r2SCAN with semicore states gives an O atom (bonded to 2 Ga and 2 Zn at 1.88 to 2.22 Å) in amorphous Ga-Zn oxide (Ga:Zn = 1:1) (defect-free, quenched sample 4) (remark: such values missed their lab check; a learned potential made the glass) a ¹⁷O quadrupole coupling C_Q (eQV_zz/h) of -3.18 MHz.

r2SCAN with semicore states gives an O atom (bonded to 1 In, 1 Ga and 1 Zn at 1.85 to 2.21 Å) in amorphous InGaZnO_x (In/Ga/Zn molar ratio 2/1/1) (undefected host, quenched structure no. 8) (remark: such values missed their lab check; a learned potential made the glass) a ¹⁷O quadrupole coupling C_Q (eQV_zz/h) of 2.33 MHz.

r²SCAN gives an O atom (neighbours Ga at 1.84 Å (which has 4 O), Ga at 1.86 Å (4 O), Zn at 2.01 Å (4 O); 2.18 Å from the defect) at an O vacancy (charge +2; the missing O was bonded to 2 Ga and 1 Zn; nearest metals Ga at 2.0 Å, Ga at 2.3 Å, Ga at 2.6 Å, Zn at 2.7 Å and In at 3.4 Å) in amorphous In-Ga-Zn oxide (In:Ga:Zn = 1:4:1) (remark: such values missed their lab check; a learned potential made the glass; includes a lasting rearrangement of the glass) a ¹⁷O quadrupole coupling C_Q (eQV_zz/h) of 3.82 MHz and a η (EFG) of 0.25.

r²SCAN predicts that an O atom (bonded to 2 In and 2 Zn; 2.21 Å from the defect) at an O vacancy (charge +2; the missing O was bonded to 2 In and 2 Zn; nearest metals Zn at 2.1 Å, In at 2.2 Å, In at 2.3 Å, Zn at 2.4 Å and Zn at 3.2 Å) in amorphous InGaZnO_x (In/Ga/Zn molar ratio 5/1/6) (remark: such values missed their lab check; a learned potential made the glass) has a ¹⁷O quadrupole coupling C_Q (eQV_zz/h) of 3.65 MHz and a η (EFG) of 0.37.

HSE06 on r2SCAN geometries predicts that an O atom (bonded to 3 In; 2.91 Å from the defect) at an O vacancy (charge 0; the missing O was bonded to 4 In; nearest metals In at 1.9 Å, In at 2.3 Å, In at 2.6 Å, In at 2.6 Å and In at 2.8 Å) in amorphous InGaZnO_x (In/Ga/Zn molar ratio 3/1/1) (remark: such values missed their lab check; a learned potential made the glass; it may ionize in a larger cell) has a ¹⁷O quadrupole coupling C_Q (eQV_zz/h) of 6.48 MHz.

LAK on r2SCAN geometries predicts that an O atom (bonded to 2 In and 1 Zn; 3.59 Å from the defect) at an O vacancy with one H 2.2 Å away (charge -1; as H on metal; the missing O was bonded to 1 In, 1 Ga and 2 Zn; the metals nearest to the vacant site are Ga at 1.7 Å, Zn at 1.8 Å, Zn at 2.3 Å, In at 2.4 Å and Zn at 2.9 Å) in amorphous InGaZnO4 generated with a cooling rate of 3 K/ps (remark: such values missed their lab check; a learned potential made the glass; metals trap two of the electrons, and in HSE06 such forms are almost never as stable as charge +1) has a ¹⁷O quadrupole coupling C_Q (eQV_zz/h) of 3.55 MHz.

LAK on r2SCAN geometries predicts that an O atom (bonded to 3 In; 3.25 Å from the defect) at interstitial H (charge +1; as a hydroxyl; nearest metals In at 2.5 Å, Ga at 2.5 Å, Zn at 2.9 Å, In at 2.9 Å and In at 3.1 Å) in amorphous InGaZnO_x (In/Ga/Zn molar ratio 5/1/3) (remark: such values missed their lab check; a learned potential made the glass; includes a lasting rearrangement of the glass) has a ¹⁷O quadrupole coupling C_Q (eQV_zz/h) of 4.02 MHz.

r²SCAN gives an O atom (bonded to 1 In and 3 Zn; to 1 In and 2 Zn without the defect; 2.58 Å from the defect) at interstitial H (charge -1; as H on metal; nearest metals Zn at 1.6 Å, Zn at 1.7 Å, In at 2.9 Å, In at 2.9 Å and Zn at 3.0 Å) in amorphous InGaZnO_x (In/Ga/Zn molar ratio 1/1/4) (remark: such values missed their lab check; a learned potential made the glass; usually not the lowest form at this charge) a ¹⁷O quadrupole coupling C_Q (eQV_zz/h) of 2.52 MHz and a η (EFG) of 0.71.

HSE06 on r2SCAN geometries predicts that an O atom (bonded to 3 Zn; 2.94 Å from the defect) at interstitial H (charge +1; as a hydroxyl; nearest metals Zn at 2.3 Å, Zn at 2.4 Å, In at 2.7 Å, Zn at 2.9 Å and Zn at 3.2 Å) in amorphous In-Zn-O with In:Zn = 1:3 (remark: such values missed their lab check; a learned potential made the glass; includes a lasting rearrangement of the glass) has a ¹⁷O quadrupole coupling C_Q (eQV_zz/h) of -4.12 MHz.

LAK on r2SCAN geometries predicts that an O atom (bonded to 3 Ga; 2.58 Å from the defect) at an O vacancy (charge +2; the missing O was bonded to 1 In and 2 Ga; nearest metals In at 2.1 Å, Ga at 2.2 Å, Ga at 2.4 Å, Ga at 3.0 Å and Ga at 3.7 Å) in amorphous In-Ga-O with In:Ga = 1:2 (remark: such values missed their lab check; a learned potential made the glass; includes a lasting rearrangement of the glass) has a ¹⁷O quadrupole coupling C_Q (eQV_zz/h) of 5.63 MHz.

HSE06 on r2SCAN geometries predicts that an O atom (bonded to 3 Zn; 2.51 Å from the defect) at an O vacancy (charge +2; the missing O was bonded to 3 Zn; nearest metals Zn at 2.1 Å, Zn at 2.2 Å, Zn at 2.8 Å, Zn at 2.8 Å and Zn at 3.2 Å) in amorphous In-Zn-O with In:Zn = 1:2 (remark: such values missed their lab check; a learned potential made the glass) has a ¹⁷O quadrupole coupling C_Q (eQV_zz/h) of 4.15 MHz.

LAK on r2SCAN geometries predicts that an O atom (bonded to 4 Zn; 2.71 Å from the defect) at interstitial H (charge +1; as a hydroxyl; nearest metals Zn at 2.2 Å, Zn at 2.4 Å, Zn at 2.6 Å, Zn at 2.7 Å and In at 2.8 Å) in amorphous In-Zn-O with In:Zn = 1:5 (remark: such values missed their lab check; a learned potential made the glass) has a ¹⁷O quadrupole coupling C_Q (eQV_zz/h) of -2.74 MHz.

r2SCAN with semicore states gives an O atom (bonded to 1 Ga and 3 Zn at 1.90 to 2.11 Å) in amorphous InGaZnO_x (In/Ga/Zn molar ratio 2/1/3) (undefected host, quenched structure no. 3) (remark: such values missed their lab check; a learned potential made the glass) a ¹⁷O quadrupole coupling C_Q (eQV_zz/h) of -1.69 MHz.

LAK on r2SCAN geometries predicts that an O atom (bonded to 3 Ga at 1.85 to 2.02 Å) in am-Ga2O3 (undefected host, quenched structure no. 5) (remark: such values missed their lab check; a learned potential made the glass) has a ¹⁷O quadrupole coupling C_Q (eQV_zz/h) of 5.76 MHz.

r2SCAN with semicore states predicts that an O atom (bonded to 3 Ga at 1.84 to 1.96 Å) in amorphous Ga-Zn-O with Ga:Zn = 1:2 (undefected host, quenched structure no. 5) (remark: such values missed their lab check; a learned potential made the glass) has a ¹⁷O quadrupole coupling C_Q (eQV_zz/h) of 4.24 MHz.

LAK on r2SCAN geometries predicts that an O atom (bonded to 1 In, 1 Ga and 2 Zn; 2.73 Å from the defect) at an O vacancy with one H 2.9 Å away (charge -1; as H on metal; the missing O was bonded to 1 In, 1 Ga and 2 Zn; the metals nearest to the vacant site are Ga at 1.7 Å, In at 1.9 Å, Zn at 2.2 Å, Zn at 2.3 Å and In at 3.6 Å) in amorphous InGaZnO_x (In/Ga/Zn molar ratio 3/2/1) (remark: such values missed their lab check; a learned potential made the glass; it may ionize in a larger cell; metals trap two of the electrons, and in HSE06 such forms are almost never as stable as charge +1) has a ¹⁷O quadrupole coupling C_Q (eQV_zz/h) of -2.98 MHz.

r2SCAN with semicore states predicts that an O atom (bonded to 3 Ga at 1.86 to 1.96 Å) (the highest in coupling of 3 such) in amorphous Ga-Zn-O with Ga:Zn = 5:1 (undefected host, quenched structure no. 8) (remark: such values missed their lab check; a learned potential made the glass) has a ¹⁷O quadrupole coupling C_Q (eQV_zz/h) of 6.70 MHz.

HSE06 on r2SCAN geometries predicts that an O atom (bonded to 4 In; 3.28 Å from the defect) at interstitial H (charge +1; as a hydroxyl; nearest metals In at 2.7 Å, Zn at 2.7 Å, In at 2.8 Å, In at 2.9 Å and In at 3.2 Å) in amorphous In-Zn-O with In:Zn = 5:1 (remark: such values missed their lab check; a learned potential made the glass; includes a lasting rearrangement of the glass) has a ¹⁷O quadrupole coupling C_Q (eQV_zz/h) of -2.33 MHz.

HSE06 on r2SCAN geometries gives an O atom (neighbours Ga at 1.86 Å (which has 4 O), In at 2.07 Å (6 O), In at 2.09 Å (6 O); 2.92 Å from the defect) at an O vacancy (charge +2; the missing O was bonded to 4 In; nearest metals In at 2.5 Å, In at 2.6 Å, In at 2.7 Å, In at 2.8 Å and Ga at 2.9 Å) in amorphous In-Ga oxide (In:Ga = 3:1) (remark: such values missed their lab check; a learned potential made the glass) a ¹⁷O quadrupole coupling C_Q (eQV_zz/h) of 4.87 MHz and a η (EFG) of 0.30.

LAK on r2SCAN geometries predicts that an O atom (bonded to 1 In and 2 Ga; 2.61 Å from the defect) at interstitial H (charge -1; as H on metal; nearest metals Ga at 1.6 Å, In at 2.1 Å, Ga at 3.0 Å, Ga at 3.0 Å and Ga at 3.3 Å) in amorphous In-Ga-O with In:Ga = 1:5 (remark: such values missed their lab check; a learned potential made the glass; usually not the lowest form at this charge) has a ¹⁷O quadrupole coupling C_Q (eQV_zz/h) of 3.81 MHz.

r²SCAN gives an O atom (bonded to 3 In; 3.42 Å from the defect) at an O vacancy holding one H (charge +1; as H on metal; the missing O was bonded to 3 In and 1 Ga; nearest metals Ga at 1.9 Å, In at 2.3 Å, In at 2.5 Å, In at 2.8 Å and In at 3.5 Å) in amorphous InGaZnO_x (In/Ga/Zn molar ratio 10/1/1) (remark: such values missed their lab check; a learned potential made the glass) a ¹⁷O quadrupole coupling C_Q (eQV_zz/h) of 5.23 MHz and a η (EFG) of 0.17.

LAK on r2SCAN geometries gives an O atom (bonded to 3 In and 1 Zn; 3.13 Å from the defect) at an O vacancy (charge 0; the missing O was bonded to 3 In and 1 Zn; nearest metals Zn at 1.6 Å, In at 2.0 Å, In at 2.0 Å, In at 2.9 Å and In at 3.1 Å) in amorphous In-Zn-O with In:Zn = 1:1 (remark: such values missed their lab check; a learned potential made the glass) a ¹⁷O quadrupole coupling C_Q (eQV_zz/h) of -0.77 MHz.

HSE06 on r2SCAN geometries gives an O atom (bonded to 4 In; 2.82 Å from the defect) at an O vacancy holding one H (charge +1; as H on metal; the missing O was bonded to 4 In; nearest metals In at 2.0 Å, In at 2.3 Å, In at 2.4 Å, In at 2.8 Å and In at 4.0 Å) in amorphous In2O3 (remark: such values missed their lab check; a learned potential made the glass) a ¹⁷O quadrupole coupling C_Q (eQV_zz/h) of -2.43 MHz.

LAK on r2SCAN geometries gives an O atom (bonded to 3 In at 2.00 to 2.04 Å) in amorphous In-Ga-O with In:Ga = 2:1 (undefected host, quenched structure no. 8) (remark: such values missed their lab check; a learned potential made the glass) a ¹⁷O quadrupole coupling C_Q (eQV_zz/h) of 4.70 MHz.

LAK on r2SCAN geometries predicts that an O atom (bonded to 3 Ga; 3.15 Å from the defect) at an O vacancy (charge 0; the missing O was bonded to 1 Ga and 3 Zn; nearest metals Ga at 1.6 Å, Zn at 1.6 Å, Zn at 2.1 Å, Zn at 2.4 Å and Ga at 3.4 Å) in amorphous In-Ga-Zn oxide (In:Ga:Zn = 1:3:6) (remark: such values missed their lab check; a learned potential made the glass) has a ¹⁷O quadrupole coupling C_Q (eQV_zz/h) of 4.19 MHz.

r2SCAN with semicore states predicts that an O atom (bonded to 2 In and 1 Zn at 1.96 to 2.05 Å) in amorphous InGaZnO_x (In/Ga/Zn molar ratio 4/1/1) (undefected host, quenched structure no. 5) (remark: such values missed their lab check; a learned potential made the glass) has a ¹⁷O quadrupole coupling C_Q (eQV_zz/h) of 4.71 MHz.

r2SCAN with semicore states predicts that an O atom (bonded to 1 In and 2 Ga at 1.85 to 2.23 Å) in amorphous InGaZnO_x (In/Ga/Zn molar ratio 2/3/1) (undefected host, quenched structure no. 4) (remark: such values missed their lab check; a learned potential made the glass) has a ¹⁷O quadrupole coupling C_Q (eQV_zz/h) of 4.58 MHz.

r²SCAN predicts that an O atom (neighbours Zn at 1.83 Å (which has 4 O), Ga at 1.83 Å (4 O), Zn at 1.92 Å (4 O); 2.37 Å from the defect) at an O vacancy with one H 2.6 Å away (charge -1; as H on metal; the missing O was bonded to 1 Ga and 3 Zn; the metals nearest to the vacant site are Ga at 1.5 Å, Zn at 1.7 Å, Zn at 1.8 Å, Zn at 3.0 Å and Ga at 3.3 Å) in amorphous InGaZnO_x (In/Ga/Zn molar ratio 1/3/2) (remark: such values missed their lab check; a learned potential made the glass; metals trap two of the electrons, and in HSE06 such forms are almost never as stable as charge +1) has a ¹⁷O quadrupole coupling C_Q (eQV_zz/h) of 5.67 MHz and a η (EFG) of 0.52.

HSE06 on r2SCAN geometries predicts that an O atom (neighbours Ga at 1.84 Å (which has 4 O), Ga at 1.88 Å (3 O), Zn at 1.94 Å (4 O); 2.94 Å from the defect) at an O vacancy (charge 0; the missing O was bonded to 3 Ga; nearest metals Ga at 1.4 Å, Ga at 1.9 Å, Ga at 2.7 Å, Zn at 3.2 Å and Ga at 3.5 Å) in amorphous Ga-Zn oxide (Ga:Zn = 2:1) (remark: such values missed their lab check; a learned potential made the glass) has a ¹⁷O quadrupole coupling C_Q (eQV_zz/h) of 4.92 MHz and a η (EFG) of 0.33.

r2SCAN with semicore states gives an O atom (bonded to 1 In and 2 Ga at 1.84 to 2.27 Å) in amorphous In-Ga-Zn oxide (In:Ga:Zn = 1:2:1) (defect-free, quenched sample 5) (remark: such values missed their lab check; a learned potential made the glass) a ¹⁷O quadrupole coupling C_Q (eQV_zz/h) of -3.77 MHz.